Simulation summary

A neutral P interstitial in MgCu2P2O8 (P1) (26-atom cell) was studied in GAM (remark: doubtful: the moment doesn't fit the electron count, so bands are partly filled on this k-mesh), where its M_tot per cell equals 1.37 μ_B and its largest single-site spin moment (m_max) equals 0.279 μ_B.
monoclinic lanthanum gold silicide (La₂AuSi₂) (C2/m) was studied in DFT-r2SCAN, where its mass per unit volume equals 7.274 g cm⁻³, its mean distance to the closest neighbouring atom equals 2.737 Å, its a-axis length equals 11.34 Å, its b equals 4.390 Å, its c equals 11.06 Å and its lattice angle β of the conventional cell equals 118.3 degrees.
Within DFT-HSE06, the (110) surface of Ti2TaMo3 (P4mm) (4.4 Å film) is found to have a DOS within ~0.2 eV of EF of 0.855 states/eV per atom.
Within DFT-r2SCAN, the neutral point defect Zn_Si in monoclinic O8 Si2 Sn1 Zn2 (C2/m) (periodic cell with 26 atoms) is found to have an average outward displacement of the defect's nearest neighbors of 0.238 Å and a maximum host-atom displacement of 0.293 Å.
rhombohedral Ba1 Mg1 O8 S2 (R3̄) was studied in DFT-r2SCAN, where its a-axis length equals 4.894 Å, its c equals 21.89 Å, its mass per unit volume equals 3.882 g cm⁻³, its mean distance to the closest neighbouring atom equals 1.641 Å and its avg. distance from S to its 4 NNs equals 1.475 Å.
Within PET-OMat-S (machine-learned potential), cubic intermetallic Mn₈V₃FeAl₄ (Pm3̄m) is found to have a formation energy per atom of -0.30 eV per atom.
The point defect Cu_Mg (site 1 of 2) in tetragonal intermetallic Mg₃HfZr₁₂ (P4/mmm) (sublattice concentration 1/6) was studied in SG4, where its DOS within ~0.4 eV of EF equals 1.145 states/eV per atom.
The (0 1 0) surface of orthorhombic zirconium titanium nitride (Zr₂Ti₃N₅) (Immm) (4.4 Å slab) was studied in SG4 (remark: doubtful), where its DOS within ~0.2 eV of EF equals 0.495 states/eV per atom.
The neutral point defect Si_Ge (6-fold site) in monoclinic Ge2 Ni3 Si2 Zr1 (Pm) (periodic cell with 32 atoms) was studied in DFT (LDA), where its DOS within ~0.4 eV of EF equals 0.428 states/eV per atom.
Within DFT-PBEsol, the neutral point defect Au_In in trigonal intermetallic Ca₃Au₄Zn₂In₂ (P3̄m1) (periodic cell with 33 atoms) is found to have an average outward displacement of the defect's nearest neighbors of 0.046 Å and a maximum host-atom displacement of 0.086 Å.
Within PET-OMat-S (machine-learned potential), the (1 1 0) surface of cubic intermetallic ZrRuCoGa (F4̄3m) (8.6 Å slab) is found to have a specific surface energy of 1.84 J m⁻².
Within mBEEF, a (100)-oriented slab of P1 Si1 Ta1 (slab thickness of about 8 Å, indexed in the ordered cell, Ta atoms nearest the surface replaced with Nb) is found to have a DOS within ~0.2 eV of EF of 0.363 states/eV per atom.